Calculated properties

formula	space group	theory	result
triclinic Cd2 Na13	P-1, no. 2	r2SCAN+rVV10	shear modulus 4 GPa; Young's modulus 9 GPa
triclinic Br1 Se1 Te1	P-1, no. 2	Boltzmann equation in r2SCAN+rVV10	share of the lattice thermal conductivity that is tunnelling between modes at 300 K by the Boltzmann equation in r2SCAN 9.19 %; mean width of the phonons, as a share of their frequency, at 300 K by the Boltzmann equation in r2SCAN 4.46 %